Computed values

* NbYO4 (I4_1/amd): MACE-MPA-0 (machine-learned potential) formation energy from the elements -3.19 eV per atom
* TiHg2Se2S2 (Fmm2): PET-OMat-S (machine-learned potential) formation energy from the elements -0.50 eV per atom
* Ba2SrTe3 (P-3m1): SCAN (remark: doubtful: it includes the strain energy of another functional's geometry) formation energy from the elements -2.00 eV per atom
* ordered In0.6Ga0.4N (R3m): PET-OMAD-S (machine-learned potential) formation energy from the elements -0.18 eV per atom
* In2LiSbTe2 (I-4m2): LAK formation energy from the elements -0.63 eV per atom
* Mg4ZnCu3 (P4/mmm): MS0 (remark: doubtful: it includes the strain energy of another functional's geometry) formation energy from the elements -0.11 eV per atom
* ZrMnF6 (R-3): BLYP (remark: doubtful: it includes the strain energy of another functional's geometry) formation energy from the elements -3.43 eV per atom
* Lu2CS (P63/mmc): DFT-PBEsol formation energy from the elements -1.37 eV per atom
* Zn3Hg3SeTe5 (P3m1): DFT-r2SCAN formation energy from the elements -0.36 eV per atom
* Au2Ta3 (I4/mmm): DFT-r2SCAN formation energy from the elements -0.17 eV per atom
* PbSr4TeSe4 (I4/m): DFT-PBEsol formation energy from the elements -1.70 eV per atom
* BeCdGeS2O2 (C2): DFT (LDA) formation energy from the elements -1.37 eV per atom
* Pb5Sb2OTe (P4/mmm): DFT-PBEsol formation energy from the elements -0.23 eV per atom
* AlIn2Zr (I4/mmm): PBEsol+SOC (remark: doubtful: it includes the strain energy of another functional's geometry) formation energy from the elements -0.33 eV per atom
* Cs2Sn2Te5S (P1): DFT-PBEsol formation energy from the elements -0.50 eV per atom
* Ca4Li2PNSe2 (I4/mmm): DFT-r2SCAN formation energy from the elements -1.37 eV per atom